First-principles data

a bilayer of α-In2Se3-type Ga2S3 (fourfold side up) on α-In2Se3-type Ga2S3 (fourfold side down) midway between AbBcA BcAaB and AbBcA CaBbC stacking, sites lettered from the bottom, anions in capitals
functional: rev-vdW-DF2
remark: not checked against measurements; sensitive to the choice of valence shells
energy relative to AbBcA BcAaB stacking: 20.23 meV per unit cell
spacing of the atomic planes bounding the van der Waals gap: 3.187 angstrom

bilayer of α-In2Se3-type Ga2Se3 (fourfold side up) on α-In2Se3-type Ga2Se3 (fourfold side down) midway between AbBcA BcAaB and AbBcA CaBbC stacking, sites lettered from the bottom, anions in capitals
functional: optB86b-vdW
remark: not checked against measurements; sensitive to the choice of valence shells
energy relative to AbBcA BcAaB stacking: 25.45 meV per unit cell
spacing of the atomic planes bounding the van der Waals gap: 3.226 angstrom